Computed values

[r²SCAN+rVV10] LaBi2Cu2O4S2 in I4/mmm: states at the Fermi level = 0.37 per eV per atom
[r2SCAN] CoP4 in P2_1/c, #14: formation energy = -0.31 eV per atom
[r2SCAN] NdAu2Ge2 in I4/mmm, #139: states at Fermi level with spin-orbit coupling = 0.25 per eV per atom
[r²SCAN+rVV10] C4H14CuK2N6O8 in P2_1/c, #14: distance to the next valence band of its spin = 0.00 eV, distance to the valence top of the other spin = 0.82 eV